Computed values

amorphous In-Ga-Zn oxide (In:Ga:Zn = 1:4:1), O atom (neighbours Ga at 1.85 Å (which has 4 O), Ga at 1.88 Å (4 O), Ga at 1.89 Å (4 O); 2.5 Å from the defect) at an O vacancy holding one H (charge +1; as H on metal; the missing O was bonded to 3 Ga; nearest metals Ga at 1.8 Å, Ga at 2.0 Å, Ga at 2.5 Å, Ga at 3.4 Å and In at 3.6 Å) by DFT-r2SCAN (remark: not checked against measurements; a learned potential made the glass; without the cell's charged background, about 0.2 eV higher per unit of positive charge; with the core hole its sign may differ) => initial-state contribution to the O 1s binding energy shift from the average over O atoms in the defect-free film 0.90 eV, initial-state O 1s core-level shift (CLS) from the same atom's binding energy in the pristine structure 0.52 eV